Calculated properties

RPBE//rev-vdW-DF2 run on reaction Al(iPr-amd)(C2H5)2* → Al(iPr-amd)(C2H5)* + C2H5* on Al-terminated NiAl(100), iPr-amd: N,N'-diisopropylacetamidinate (remark: a bond is so stretched that an adsorbate may be little more than its pieces; the reactant is unbound in this method, so this means little) finished: intrinsic activation energy of the surface step, from the adsorbed reactant = 0.27 eV
rev-vdW-DF2 run on Ni(CO)4* → Ni(CO)3* + CO* on Si-terminated NiSi2(111) with 5.2 CO nm⁻² preadsorbed, 1.15 nm² cell (remark: this method missed its lab check on clean surfaces' barriers; the surface itself rearranges) finished: intrinsic activation energy of the surface step, from the adsorbed reactant = 0.47 eV, ETS(covered) − ETS(clean), both relative to the gas phase = -0.10 eV
RPBE//rev-vdW-DF2 run on CH3CHCHC(ads) → CH3CCHC(ads) + H(ads) on the Rh(100) surface finished: intrinsic activation energy of the surface step, from the adsorbed reactant = 0.92 eV
optB88-vdW//rev-vdW-DF2 run on the reaction PtF6* → PtF5* + F* on Si-terminated PtSi(011) (axes b < a < c) precovered with 5.1 F per nm², 1.58 nm² cell (remark: the same calculation in rev-vdW-DF2 missed its lab check on clean surfaces' barriers; the surface itself rearranges; an adsorbed state may be short-lived; the barrier may be too high, as the path starts above the reactants' lowest state; the layer rearranges into a higher form than its reference, and a lower one may exist; a lower path, on which other bonds change too, may exist; further bonds break past the saddle) finished: intrinsic activation energy of the surface step, from the adsorbed reactant = 0.39 eV
rev-vdW-DF2 run on reaction Ni(dmap)2* → Ni(CH3N(CH3)CHCH(CH3)O)(dmap)* + H* on Ni/Si-terminated NiSi(111) precovered with 3.9 CH3 per nm², 1.54 nm² cell, dmap: 1-dimethylamino-2-propoxide (remark: this method missed its lab check on clean surfaces' barriers; a bond is so stretched that an adsorbate may be little more than its pieces; the layer rearranges into a higher form than its reference, and a lower one may exist) finished: intrinsic activation energy of the surface step, from the adsorbed reactant = 2.12 eV
rev-vdW-DF2 run on decomposition of adsorbed Si2Cl6 to adsorbed SiCl2SiCl3 and adsorbed Cl on silicon-terminated tetragonal MoSi2(112) with 6.5 preadsorbed chlorine atoms per square nanometer, 1.24 nm² cell (remark: this method missed its lab check on clean surfaces' barriers; the surface itself rearranges; the saddle has no imaginary mode on a rigid slab; the layer rearranges into a higher form than its reference, and a lower one may exist; may include a further rebuilding of the surface; the barrier may be too low, as DFT didn't follow the whole path) finished: intrinsic activation energy of the surface step, from the adsorbed reactant = 1.81 eV
r2SCAN+rVV10//rev-vdW-DF2 run on (CH3)3CNH2(a) → (CH3)3CNH(a) + H(a) on the Mo(110) surface with a preadsorbed iodine density of 5.3 atoms/nm², 1.12 nm² cell (remark: the same calculation in rev-vdW-DF2 missed its lab check on clean surfaces' barriers; the layer rearranges into a higher form than its reference, and a lower one may exist) finished: intrinsic activation energy of the surface step, from the adsorbed reactant = 1.04 eV, ETS(covered) − ETS(clean), both relative to the gas phase = 0.95 eV
rev-vdW-DF2 run on Al(C2H5)I2* → Al(C2H5)I* + I* on Al/Cu-terminated η2-CuAl(001) (axes b < c < a) (remark: this method missed its lab check) finished: intrinsic activation energy of the surface step, from the adsorbed reactant = 0.27 eV, energy of the activated complex relative to the reactant in the gas phase = -2.06 eV
r2SCAN+rVV10//rev-vdW-DF2 run on elementary step SiHI3(ads) → SiHI2(ads) + I(ads) on PF3-precovered (2.9 nm⁻²) δ-Ni2Si(100) with Ni termination, indexed in the b < a < c setting, 1.05 nm² cell (remark: the same calculation in rev-vdW-DF2 missed its lab check on clean surfaces' barriers; the layer rearranges into a higher form than its reference, and a lower one may exist; an adsorbate has partly split; an adsorbed state may be short-lived) finished: intrinsic activation energy of the surface step, from the adsorbed reactant = 0.32 eV
optB88-vdW//rev-vdW-DF2 run on the reaction dmap* → CH3CHCH2N(CH3)CH3* + O* on Al/Cu-terminated θ-CuAl2(101), dmap: 1-dimethylamino-2-propoxide (remark: the same calculation in rev-vdW-DF2 missed its lab check; the barrier may be too low, as DFT didn't follow the whole path) finished: intrinsic activation energy of the surface step, from the adsorbed reactant = 1.12 eV
rev-vdW-DF2 run on the reaction Ta(N(CH3)2)5* → Ta(N(CH3)2)4* + N(CH3)2* on N-terminated ε-TaN(10-11) (remark: this method missed its lab check) finished: intrinsic activation energy of the surface step, from the adsorbed reactant = 0.24 eV, energy of the activated complex relative to the reactant in the gas phase = -2.42 eV
RPBE//rev-vdW-DF2 run on conversion of adsorbed Ir(acac)(CO)2 into Ir(CH3C(O)CC(CH3)O)(CO)2* and H* on Ir(211) pre-covered with 6.6 CH3 species nm⁻², 1.82 nm² cell, acac: acetylacetonate (remark: the reactant is unbound in this method, so this means little; the top lies below the separated reactants or products) finished: intrinsic activation energy of the surface step, from the adsorbed reactant = -0.22 eV
rev-vdW-DF2 run on reaction Hf(HN(CH3)2)(N(CH3)2)Cp(NH)* → Hf(N(CH3)2)Cp(NH)* + HN(CH3)2* on Hf/N-terminated HfN(100) (remark: this method missed its lab check) finished: intrinsic activation energy of the surface step, from the adsorbed reactant = 0.07 eV
rev-vdW-DF2 run on *SiBr2N(CH3)2 → *SiBrN(CH3)2 + *Br on Mo5Si3(110) (Si-terminated) (remark: this method missed its lab check) finished: intrinsic activation energy of the surface step, from the adsorbed reactant = 0.27 eV
RPBE//rev-vdW-DF2 run on Si2H6* dissociation to 2 SiH3* on CoSi(100) (mixed Co/Si termination) with a CH2CHCH2 coverage of 3.4 nm⁻², 1.17 nm² cell (remark: the layer rearranges into a higher form than its reference, and a lower one may exist; an adsorbed state may be short-lived; it may split as it lands; only an estimate, as no saddle converged) finished: intrinsic activation energy of the surface step, from the adsorbed reactant = 1.11 eV
r2SCAN+rVV10//rev-vdW-DF2 run on the reaction WBr5* → WBr4* + Br* on Si-terminated tetragonal WSi2(112) precovered with 4.8 CH3 per nm², 1.24 nm² cell (remark: the same calculation in rev-vdW-DF2 missed its lab check on clean surfaces' barriers; the surface itself rearranges; the layer rearranges into a higher form than its reference, and a lower one may exist) finished: intrinsic activation energy of the surface step, from the adsorbed reactant = 0.36 eV, ETS(covered) − ETS(clean), both relative to the gas phase = 2.97 eV